r2SCAN-D4/SMD//B3LYP-D4 predicts that the aqueous cleavage of the Si-N bond of SiH(OH)2-NHSiH3 (a cluster model of silicon nitride) by water (helped by H3PO4) (3 further explicit waters, etchant at 1 mol/L, associative path) (remark: this method missed its lab check; ωB97M-V's Si-N barriers are far below those from measured etch rates) has an activation free energy at 25 °C (largest rise from the reactants or any earlier minimum) of 39.9 kJ mol⁻¹ and a log10 k (Eyring, per bond, k in s⁻¹, 25 °C, 1 M etchant) of 5.8.

LC-ωPBE-D3(BJ)/SMD//B3LYP-D4 gives aqueous-phase scission of the hafnium–oxygen bond in Hf(OH)3-OHf(OH)3 (a molecular model for HfO2) by the OH⁻ ion (1 further explicit water, etchant at 1 mol/L, hydrolysis) (remark: this method missed its lab check; the metal has fewer neighbors than in many solids, so may react far more easily than its film; the metal may hold too few waters; with so few waters the separated reactants lie too high, so the etchant seems too reactive; ωB97M-V's barriers on metals are below measured ones; forms with a further bridge, which can be much lower, were left out) an activation free energy at 25 °C (largest rise from the reactants or any earlier minimum) of 58.0 kJ mol⁻¹ and a log10 k (Eyring, per bond, k in s⁻¹, 25 °C, 1 M etchant) of 2.6.